ZrCl4 adsorbed on a full inhibitor layer of aniline (bound by aniline + OH* → C6H6N* + H2O; 4.2 per nm²), less one molecule per cell, on amorphous HfO<sub>2</sub> surface with an OH density of 6.7 nm⁻² (simulation cell cross-section 1.19 nm²) was studied in rev-vdW-DF2//r2SCAN+rVV10 (remark: not checked against measurements; includes a rearrangement of the surface; one patch of a glass that a learned potential made), where its energy of molecular adsorption, with negative values meaning bound equals -1.31 eV.

Within r2SCAN+rVV10, methoxo(methyl)bis(methylcyclopentadienyl)hafnium adsorbed on α-cristobalite SiO2(101) with 4.9 NH2 per nm² (1.63 nm² cell) (remark: not checked against measurements; the slab has a lower form; the surface is metastable, as it has a lower form) is found to have an energy of molecular adsorption, with negative values meaning bound of -0.96 eV.

Within optB88-vdW//r2SCAN+rVV10, bis(acetylacetonato)dicarbonylruthenium adsorbed on a full inhibitor layer of aniline (bound by aniline → C6H6N* + ½ H2; 5.4 per nm²), less one molecule per cell, on clean Cu(111) (simulation cell cross-section 1.48 nm²) (remark: not checked against measurements) is found to have an energy of molecular adsorption, with negative values meaning bound of -0.78 eV.

MoO2Cl2 adsorbed on a full inhibitor layer of iodoethane (bound by EtI → C2H5* + I*; 2.6 per nm²), less one molecule per cell, on clean Mo(110) (simulation cell cross-section 1.54 nm²) was studied in optB88-vdW//r2SCAN+rVV10 (remark: not checked against measurements; its electronic state is in doubt), where its energy of molecular adsorption, with negative values meaning bound equals -3.33 eV.

Within optB88-vdW//r2SCAN+rVV10, MoCl5 adsorbed on a full inhibitor layer of phenylphosphonic acid (bound by PhPO3H2 → PC6H6O3* + ½ H2; 2.0 per nm²) on clean W(110) (simulation cell cross-section 1.48 nm²) (remark: not checked against measurements; the adsorbed precursor is ionized, so this holds only at about one per cell) is found to have an energy of molecular adsorption, with negative values meaning bound of -2.49 eV.

Within rev-vdW-DF2//r2SCAN+rVV10, Mo(CO)6 adsorbed on a full inhibitor layer of butylamine (bound by BuNH2 → C4H10N* + ½ H2; 5.6 per nm²), less one molecule per cell, on pristine TiN(100) (simulation cell cross-section 1.78 nm²) (remark: not checked against measurements; the adsorbed precursor has a lower state, perhaps behind a barrier) is found to have an energy of molecular adsorption, with negative values meaning bound of -0.03 eV.

Within RPBE//r2SCAN+rVV10, bis(acetylacetonato)dioxomolybdenum adsorbed on clean distorted cubic-phase TaN(100) (simulation cell cross-section 1.54 nm²) (remark: not checked against measurements; a structure isn't fully relaxed; crowded by its periodic images; its electronic state is in doubt; the adsorbed molecule has a nearly broken bond; the ideal slab's distortion is peculiar to this cell) is found to have an energy of molecular adsorption, with negative values meaning bound of -3.80 eV.

Within r2SCAN+rVV10, bis(ethylcyclopentadienyl)ruthenium adsorbed on a full inhibitor layer of pinacolborane (bound by HBpin → BC6H12O2* + ½ H2; 2.5 per nm²) on bare Ru(0001) (1.57 nm² cell) (remark: not checked against measurements) is found to have an energy of molecular adsorption, with negative values meaning bound of -0.65 eV.